DFT results

amorphous oxide with a metal composition of In:Ga:Zn = 1:4:1, Ga atom (neighbours O at 1.83, 1.84, 1.85 and 1.89 Å; nearest metal Zn at 3.24 Å), non-defective cell, melt-quench realization 3; HSE06 ΔSCF on r²SCAN geometries (remark: not checked against measurements; a learned potential made the glass); core-level Ga 2p binding-energy shift (relative to its element's mean in the defect-free film) -0.01 eV
amorphous In-Ga oxide (In:Ga = 1:5), Ga atom (neighbours O at 1.84, 1.85 and 1.89 Å; H at 1.57 Å; nearest metal Ga at 2.95 Å; 1.57 Å from the defect) at an O vacancy holding one H (charge -1; as H on metal; the missing O was bonded to 3 Ga; nearest metals Ga at 1.4 Å, Ga at 1.9 Å, Ga at 2.0 Å, Ga at 3.2 Å and Ga at 3.5 Å); HSE06 ΔSCF on r²SCAN geometries (remark: not checked against measurements; a learned potential made the glass; metals trap two of the electrons, and in HSE06 such forms are almost never as stable as charge +1; without the cell's charged background, about 0.2 eV higher per unit of positive charge); core-level Ga 2p binding-energy shift (relative to its element's mean in the defect-free film) -0.48 eV
amorphous Ga-Zn mixed oxide with a molar Ga-to-Zn ratio of 5:1, Ga atom (with a share of the trapped electrons; neighbours O at 1.88, 1.92 and 1.95 Å; nearest metal Ga at 2.49 Å; 4.66 Å from the defect) at interstitial H (charge -1; as a hydroxyl; nearest metals Ga at 2.4 Å, Ga at 2.5 Å, Ga at 2.6 Å, Ga at 2.6 Å and Ga at 2.9 Å); HSE06 ΔSCF on r²SCAN geometries (remark: not checked against measurements; a learned potential made the glass; metals trap two of the electrons; includes a lasting rearrangement of the glass; without the cell's charged background, about 0.2 eV higher per unit of positive charge); core-level Ga 2p binding-energy shift (relative to its element's mean in the defect-free film) -0.19 eV
amorphous In-Ga oxide (In:Ga = 1:2), Ga atom (neighbours O at 1.86, 1.91, 2.10 and 2.22 Å; H at 1.55 Å; nearest metal Ga at 2.90 Å; 1.55 Å from the defect) at an O vacancy holding two H (charge +2; as one H on metal and a hydroxyl; the missing O was bonded to 2 In and 1 Ga; nearest metals Ga at 1.9 Å, In at 2.7 Å, Ga at 3.0 Å, Ga at 3.2 Å and In at 3.4 Å); r²SCAN ΔSCF (remark: not checked against measurements; a learned potential made the glass; without the cell's charged background, about 0.2 eV higher per unit of positive charge); core-level Ga 2p binding-energy shift (relative to its element's mean in the defect-free film) 0.16 eV
amorphous Ga2O3 (a-Ga2O3), Ga atom (with a share of the trapped electrons; neighbours O at 1.90, 1.96 and 1.97 Å; nearest metal Ga at 2.73 Å; 1.25 Å from the defect) at an O vacancy (charge 0; the missing O was bonded to 4 Ga; nearest metals Ga at 1.2 Å, Ga at 1.7 Å, Ga at 2.2 Å, Ga at 2.5 Å and Ga at 3.5 Å); HSE06 ΔSCF on r²SCAN geometries (remark: not checked against measurements; a learned potential made the glass); core-level Ga 2p binding-energy shift (relative to its element's mean in the defect-free film) -0.58 eV